Simulation summary

[RPBE] cubic perovskite SrNbO₃ in Pm3̄m, no. 221 (remark: doubtful: it includes the strain energy of another functional's geometry): formation energy per atom = -2.7 eV atom⁻¹